At the PBEsol level, Li1 Sc1 Se1 Te1 in P3m1 shows a static permittivity of 16.2.
At the PBEsol level, ordered SrZr0.5Ti0.5O3 in C2/m shows a static permittivity of 80.1.